adsorbate-free Ru (0001) facet, surface Ru atom (bonded to H and 9 Ru; level with the adsorbate-free surface's top heavy atom) beside reacted Hf(MeCp)2Me(OMe) (split into C13H17HfO (on Ru) and CH3 (on Ru)), surface concentration Γ = 0.63 nm⁻² by r²SCAN on r²SCAN+rVV10 geometries (remark: other products may be lower) -> Bader charge of Ru (ground state) 0.01 e, Bader charge of Ru (with the core hole, counting its charge) -0.26 e
bare RuAl(110), surface Ru atom (bonded to H, 6 Al and 4 Ru; 0.1 Å above the adsorbate-free surface's top heavy atom) beside reacted SiH2(NMe2)2 (split into C4H12N2Si (on Al and Ru) and 2 × H (on Ru)), coverage 1.00 per nm² by r²SCAN on r²SCAN+rVV10 geometries (remark: other products may be lower) -> Bader charge of Ru (ground state) -1.63 e, Bader charge of Ru (with the core hole, counting its charge) -1.49 e